DFT results

1. H/Si(110), reaction GeH2(g) + H* → GeH3* (insertion in a surface bond) at a surface Si atom, A = 1.25 nm² per surface cell: ωB97M-V//r2SCAN+rVV10 with a CCSD(T) cluster correction (remark: not checked against measurements) adsorption energy of the reactant before it reacts (negative values mean binding) -0.69 eV, ΔE_rxn from the separated reactants to the product -2.03 eV